Calculated properties

In-Ga-Zn oxide (amorphous, 10:1:1 metal atomic ratio), O atom (bonded to 2 In and 1 Ga; 3.69 Å from the defect) at an O vacancy (charge +2; the missing O was bonded to 2 In and 1 Ga; nearest metals Ga at 2.1 Å, In at 2.4 Å, In at 2.4 Å, Zn at 2.9 Å and In at 3.5 Å) by HSE06 on r2SCAN geometries (remark: such values missed their lab check; a learned potential made the glass) → C_Q(¹⁷O) 6.08 MHz
(0001)-oriented wurtzite-phase ZnO, surface-hydroxylated to 5.6 bridging OH groups/nm², O atom (in HO2; bonded to H and O, and to Zn of the surface; accepting an H bond from O, donating an H bond to O) of reacted H2O2 (split into HO2 (on Zn) and H (on O)), surface concentration Γ = 0.92 nm⁻² by HSE06 ΔSCF on r2SCAN+rVV10 geometries (remark: the slab has an unscreened polarization field; the slab's own field lowers the top's lines by roughly 0.2 eV against the substrate's; other products may be lower) → O 1s binding energy (referenced to the vacuum level of the adsorbate-free surface, calibrated to one measured line) 535.56 eV, binding energy offset of the oxygen 1s photoemission peak from the substrate's own peak 2.45 eV
hydroxylated monoclinic ZrO₂(001) surface (7.5 bridging OH/nm²), N atom (in C4H13HfN2O; bonded to 2 C and Hf; one of 2 alike) of the adsorbed product of the step O-Hf(NMe2)3* + H2O → O-Hf(NMe2)2(OH)* + HNMe2 (earlier: Hf(NMe2)4 binds at O-H and loses NMe2 as HNMe2), surface concentration Γ = 0.93 nm⁻² by r2SCAN ΔSCF on r2SCAN+rVV10 geometries (remark: its lab check passed, but had no case like this; the product may have lower forms) → N 1s binding energy (referenced to the vacuum level of the adsorbate-free surface, calibrated to one measured line) 402.34 eV
amorphous gallium-zinc oxide (1:5 Ga:Zn), Ga atom (with a share of the trapped electrons; neighbours O at 1.86, 1.90 and 1.91 Å; nearest metal Zn at 2.40 Å; 1.45 Å from the defect) at an O vacancy (charge 0; the missing O was bonded to 1 Ga and 3 Zn; nearest metals Ga at 1.4 Å, Zn at 1.7 Å, Zn at 2.0 Å, Zn at 2.3 Å and Zn at 3.4 Å) by HSE06 ΔSCF on r2SCAN geometries (remark: not checked against measurements; a learned potential made the glass) → ΔBE(Ga 2p) relative to the Ga mean in the defect-free film -0.66 eV
o-HfO₂ [Pca2₁], C-La pair (C_O–La_Hf), charge +1, at a 4-fold site of O, C1 symmetry, local vibrational mode: the only one by PBEsol at r2SCAN's lattice (remark: its lab check passed, but had no case like this) → harm. freq. 872 cm⁻¹
the reaction MoO2(acac)2* → MoO2(CH3C(O)CC(CH3)O)(acac)* + H* on Mo(110) precovered with 4.6 NH per nm², 1.75 nm² cell, acac: acetylacetonate by harmonic transition-state theory on r2SCAN+rVV10//rev-vdW-DF2 (remark: the same calculation in rev-vdW-DF2 missed its lab check on clean surfaces' barriers; may be too fast, as any rise to the separated fragments isn't counted) → log10 of the forward rate constant in s⁻¹ at 200 °C 7.3, log10 of the forward rate constant in s⁻¹ at 300 °C 8.3, log10 of the forward rate constant in s⁻¹ at 400 °C 9.1, common logarithm of the reaction probability per surface collision from the gas phase at 300 °C, layer blocking not included 0.0
1 ML H(fcc)/Ru(0001), surface Ru atom (bonded to 2 H and 9 Ru, and to Si of the adsorbate; level with the adsorbate-free surface's top heavy atom) beside intact adsorbed SiH3, surface concentration Γ = 0.99 nm⁻² by r2SCAN+rVV10 (remark: a bond of the surface opens) → Ru-H bond distance 1.89 Å, shortest Ru-Ru bond distance 2.59 Å, largest bonded Ru–Ru distance 2.71 Å, length of the Ru-Si bond to the adsorbed species 2.92 Å
Si0.5Ge0.5(100)-(2×1), with one Cl on each dimer atom, C atom (in CH3; bonded to 3 H, and to Ge of the surface) of reacted GaMe3 (split into C2H6ClGa (with Cl from the slab, on Cl) and CH3 (on Ge)), coverage 0.82 per nm² by HSE06 ΔSCF on r2SCAN+rVV10 geometries (remark: not checked against measurements; one random arrangement of the alloy; other products may be lower) → C 1s XPS chemical shift vs. gas-phase Ga(CH3)3 (C bonded to 3 H and Ga) -0.15 eV
reaction NiCp(NO)* → Ni(Cp)* + NO* on Ni/Si-terminated NiSi(111) precovered with 2.6 H per nm², 1.16 nm² of surface per periodic cell by optB88-vdW//rev-vdW-DF2 (remark: the same calculation in rev-vdW-DF2 missed its lab check on clean surfaces' barriers; the layer rearranges into a higher form than its reference, and a lower one may exist) → forward activation barrier from the adsorbed reactant 0.22 eV, E_a,app (from the gas-phase reactant) -2.15 eV, change in transition-state energy from the clean surface, with both energies relative to the gas 0.42 eV
ZnO (hexagonal, P63mc) with 6.25% V occupancy on the Zn site (2.6×10²¹ cm⁻³), neutral dopants in a periodic supercell, undoped r2SCAN lattice parameters, without SOC by TASK on r2SCAN geometries (remark: not checked against measurements; dopant states pin the Fermi level, so the carrier count is an estimate) → mean energy of the second-lowest majority-spin V d level in the conduction band relative to the VBM 4.09 eV, lower edge of the second-lowest majority-spin V d resonance in the conduction band relative to the valence band maximum 3.93 eV, E_top(second-lowest V d level, majority spin, in CB) − E_VBM 4.39 eV, filling of the second-lowest majority-spin V d level in the conduction band 0.0 %, V projection of the second-lowest majority-spin V d-like band in the CB 71 %
MgZnO2 (Pmc21) with Sn on 6.25% of the Zn sites (1.3×10²¹ cm⁻³), ordered alloy, periodic array of neutral dopants, at the undoped r2SCAN lattice, no spin-orbit coupling by HSE06 on r2SCAN geometries (remark: not checked against measurements) → conduction-band velocity normalised to the undoped value, after correction for supercell folding, at the energy to which one electron per dopant would fill the band 0.87, unfolded conduction-band spectral weight at the Fermi level expected for one electron per dopant 73 %, fraction of conduction-band weight on tin at the level one electron per dopant would fill to 6.6 %, replaced-atom character of the undoped conduction band at the energy corresponding to a filling of one electron per dopant 1.9 %
α-cristobalite SiO₂(101) surface with 4.9 single silanol groups/nm², reaction Zn-O-H* + Ti(OMe)4 → Zn-O-Ti(OMe)3* + MeOH (next cycle's ligand exchange; following O-H* + ZnMe2 → O-ZnMe* + CH4 and then O-ZnMe* + H2O → O-Zn(OH)* + CH4; the grafted Zn is bonded to one O and one OH of the surface), calculated in a cell of 1.63 square nanometers by transition-state theory on rev-vdW-DF2//r2SCAN+rVV10 (remark: r2SCAN+rVV10 missed its lab check on barriers; the products lie above the transition state) → log10 of the first-order rate constant in s⁻¹ for barrier crossing from the adsorbed state at 100 °C 3.9, log10 of the first-order rate constant in s⁻¹ for barrier crossing from the adsorbed state at 200 °C 5.7, log10 of the first-order rate constant in s⁻¹ for barrier crossing from the adsorbed state at 300 °C 6.9, log10 of the first-order rate constant in s⁻¹ for barrier crossing from the adsorbed state at 400 °C 7.8
amorphous gallium-zinc oxide (5:1 Ga:Zn), O atom (bonded to 3 Ga; 3.21 Å from the defect) at interstitial H (charge -1; as a hydroxyl; nearest metals Ga at 2.3 Å, Ga at 2.3 Å, Zn at 3.0 Å, Ga at 3.0 Å and Ga at 3.1 Å) by HSE06 on r2SCAN geometries (remark: such values missed their lab check; a learned potential made the glass; the structure isn't a minimum in HSE06; metals trap two of the electrons) → C_Q(¹⁷O) 5.94 MHz
GaN(10-10), with one NH2 on each top Ga and one H on each top N, etch step *NH + HBr(g) → Br (held as an anion, near the surface but with no covalent bond to it) + *NH-H (HBr splitting its H-Br bond), 0.99 nm² cell by r2SCAN+rVV10 → interatomic distance between the newly bonded N and H atoms in the product 1.03 Å
HfN [Fm3̄m], Ge on Hf's site at the coherent twin boundary through the cations on (111) by RPBE on r2SCAN geometries (remark: not checked against measurements; the reference site may not be converged) → segregation energy at the site closest to the fault plane (negative = bound) -0.090 eV
TaC [Fm3̄m], Y diffusion via vacancies, substitutional on the Ta site, paired with a Ta vacancy, chemical potentials limited by the elemental phases or spontaneous vacancy formation, competing compounds neglected by optB86b-vdW on r2SCAN geometries (remark: the same calculation in r2SCAN missed its lab check; diffusion in real samples may be far faster) → diffusion activation energy at the equilibrium vacancy concentration under Ta-rich conditions 8.57 eV, diffusion activation energy at the equilibrium vacancy concentration under C-rich conditions 7.98 eV
acid dissociation [CeF₃(H₂O)₅]⁺(aq) ⇌ [CeF₃(OH)(H₂O)₃](aq) + H₂O + H⁺(aq) by r2SCAN-D4/SMD//B3LYP-D4 with 12 explicit outer waters (remark: the same calculation in ωB97M-V/SMD missed its lab check; the method's mean absolute error on like measurements is 2.6 log units) → −log K_a at 25 °C 1.7
2H-MoS₂ [P6₃/mmc], Re atom occupying a Mo lattice site (Re_Mo), 2H polytype, at the measured lattice, charge +1, atom: Mo with 6 S at 2.40 Å, 3.2 Å from the defect by PBEsol ΔSCF on r2SCAN geometries (remark: such values missed their lab check, which had only other elements) → change in molybdenum 3d binding energy from its perfect-crystal value 0.46 eV
one CO molecule on free-standing graphene with a six-atom hole (one ring), in its physisorption well by rev-vdW-DF2 on r2SCAN+rVV10 geometries (remark: the molecule can also react with the sheet) → largest absolute site moment pointing against the main moment, in its PAW sphere 0.52 μ_B, magnitude of the largest atomic moment in its PAW sphere 0.52 μ_B
interstitial C defect in the near-interface region of an Al₂O₃/4H-SiC(0001) stack, 1.7 Å into the 4H-SiC from interface 2, the C face, (000-1), of 4H-SiC against Al2O3, bonded to 2 C at charge +2, bonded to 2 C + 1 Si at charge -2 by HSE06 (remark: one site in one model; the defect moves or rebonds away from this site) → net spin moment, q = +2 0.00 μ_B, d(C–C), shortest bond of the C atom, q = +2 1.301 Å, partial charge of the carbon atom from intrinsic atomic orbitals, charge state +2 0.17 e
pseudomorphic Al₀.₂₅Ga₀.₇₅N layer on a GaN(0001) substrate, N atom (bonded to 4 Ga at 1.94 to 1.96 Å; 3.2 Å from the defect's centre; 3.5 Å into the GaN from the interface at the N face (000-1) of GaN) at an N vacancy (charge 0; spin moment 1 μB; 3.6 Å into the GaN from the interface at the N face (000-1) of GaN) in a stack by PBEsol ΔSCF on HSE06 geometries (remark: atoms' shifts narrowly missed their lab check; one small model of the interface; the alloy is an ordered stand-in; the mean of any spin-split line) → N 1s core-level shift (CLS) from the mean binding energy inside the GaN in the absence of the defect -0.14 eV
clean (0001)-oriented surface of La₂O₃ in the hexagonal phase, reaction LaCl3* + pyridine(g) → LaCl3(py)* (py = pyridine) at a top La atom (originally bonded to 6 O), simulation cell with a 1.20 nm² cross-section parallel to the surface by ωB97M-V//r2SCAN+rVV10 (remark: not checked against measurements; a state may be metastable) → ligand uptake energy (negative = exothermic) -0.48 eV
gas-phase dissociative electron attachment e⁻ + Pt(CO)3(CNMe) → Pt(CO)3⁻ + CNMe, CNMe: methyl isocyanide by PBE0-D3(BJ)//ωB97X-D3(BJ) (remark: not checked against measurements) → 0 K thermochemical limit for the reaction -0.48 eV
perovskite-type PbTiO₃ in which zirconium replaces 1 of the titanium atoms in 8 formula units, P4mm phase, no external stress, a ≤ b ≤ c in pseudocubic notation by LDA (remark: not checked against measurements; functionals give different forms of the perovskite cell) → lattice constant a 3.884 Å, unit cell parameter b 3.884 Å, lattice constant c 4.091 Å, V/f.u. 61.73 Å³, avg. ∠M–X–M (X = anion linking MX₆ octahedra) 168.0 deg
isolated Mg adatom at the B-type step (triangular microfacet) on Pt(111) by transition-state theory on PBEsol (remark: the same calculation in r2SCAN+rVV10 missed its lab check on barriers) → per-path rate constant for interlayer hopping down the step at 25 °C 36000 s⁻¹, per-path rate constant for interlayer hopping down the step at 100 °C 1.4e+06 s⁻¹, per-path rate constant for interlayer hopping down the step at 250 °C 9.6e+07 s⁻¹, per-path rate constant for interlayer hopping down the step at 400 °C 9.8e+08 s⁻¹
one Zr atom on free-standing monolayer 1H-MoSe2 with two neighbouring empty Se columns, at the transition state for passing through by r2SCAN+rVV10 → distance from the sheet's mid-plane 0.80 Å, Bader charge of Zr 1.44 e, Hirshfeld moment on Zr 0.20 μ_B, N↑ − N↓ 0.0 μ_B, distance of closest approach between Zr and Mo atoms 2.45 Å, distance of closest approach between Zr and Se atoms 2.72 Å
P out-diffusion at the stepped Ir(211) surface, 1.4 P atoms/nm², from the lowest-energy site at a depth of 2.15–4.3 Å to the lowest-energy site within 2.15 Å below the surface by rev-vdW-DF2 (remark: not checked against measurements; metastable, as a structure with a displaced host atom lies over 1 eV lower; the saddle leads to a state with a displaced host atom; not the effective barrier, as the route passes a lower minimum that would trap the atom) → energy of the saddle point relative to the starting site, without zero-point energy 0.11 eV
hydroxylated α-Al2O3(1-102), with 4.1 terminal OH and 4.1 bridging OH per nm², surface O atom (bonded to 2 H and Al; accepting an H bond from O, donating an H bond to S; 0.1 Å above the adsorbate-free surface's top heavy atom) beside reacted EtSH (split into C2H5S (on Al) and H (on O)), coverage 0.82 per nm² by r2SCAN ΔSCF on r2SCAN+rVV10 geometries (remark: its lab check passed, but had no case like this; other products may be lower) → O 1s binding energy (referenced to the vacuum level of the adsorbate-free surface, calibrated to one measured line) 538.68 eV, binding energy offset of the oxygen 1s photoemission peak from the substrate's own peak 2.86 eV, initial-state part of BE(O 1s) − BE(substrate O 1s) 2.09 eV, final-state (screening) contribution to the O 1s binding energy shift from the substrate line 0.77 eV
GeTe [R3m], polar rhombohedral structure, shear on the (112̄0) plane along [1̄101], other stress components relaxed by HSE06 on r2SCAN geometries (remark: the same calculation in r2SCAN missed its lab check; a rough estimate, from a coarse k-mesh; the structure may change to another form before the highest stress) → theoretical strength in shear τ_th (estimated at the strain of the r²SCAN stress peak) 2.98 GPa
HfO₂/SiO₂/Si(110), O atom (bonded to 3 Hf at 2.00 to 2.20 Å; 2.7 Å from the defect's centre; 4.8 Å into the amorphous HfO2 from the SiO2/HfO2 interface nearest the channel's lower face) at interstitial H (charge -1; 3.7 Å into the amorphous HfO2 from the SiO2/HfO2 interface nearest the channel's lower face) in a stack by PBEsol ΔSCF on HSE06 geometries (remark: atoms' shifts narrowly missed their lab check; one small model of the interface; includes a wider rearrangement of the stack; includes this model's interface dipole) → O 1s binding energy shift with respect to the average peak position within the amorphous SiO₂ on top of the channel without the defect -1.50 eV, initial-state ΔE_B of O 1s relative to the mean line in amorphous SiO₂ on the channel's upper surface without the defect -0.28 eV, screening part of the O 1s core-level binding-energy shift vs. the average line in defect-free a-SiO₂ on the channel's upper face -1.22 eV
clean (001) surface of monoclinic WO₃, ordered monolayer of the carboxylic acid C12H25NO2 (R-COOH → RCOO* + H*, R = 11-aminoundecyl, H* on a surface anion), 3.69 molecules/nm², 2 per cell by BEEF-vdW on rev-vdW-DF2 geometries (remark: not checked against measurements; protons moved, so the layer isn't quite the equation's product) → energy of reaction per attached molecule starting from the unfunctionalised substrate and the gas (negative if downhill) -1.68 eV
InP, C-P pair (C_P–P_In), charge 0, spin 1/2, about Cs symmetry, nucleus: P with 4 In at 2.56 to 2.57 Å, 4.33 Å from the atom with the most spin by HSE06 → integrated spin magnetization in the atom's Voronoi volume 0.029 electrons, site-projected net spin of s character (PAW sphere) 0.004 electrons, l = 1 component of the spin population in the atom's PAW sphere 0.012 electrons